We ran optB88-vdW//rev-vdW-DF2 on side-chain bond scission in cyclo[C(C(C)(CH3))CHCHC(CO)CHCH]* to form cyclo[C(C(C)(CH2))CHCHC(CO)CHCH]* and H* on Ru(10-11) (remark: the same calculation in rev-vdW-DF2 missed its lab check) and found that its activation barrier relative to the adsorbed reactant is 0.85 eV.

When the reaction BHF2* → BHF* + F* on Mo(321) is calculated with r2SCAN+rVV10//rev-vdW-DF2 (remark: the same calculation in rev-vdW-DF2 missed its lab check), the activation barrier relative to the adsorbed reactant is 0.09 eV and the apparent activation barrier, referenced to the gas-phase reactant is -1.32 eV.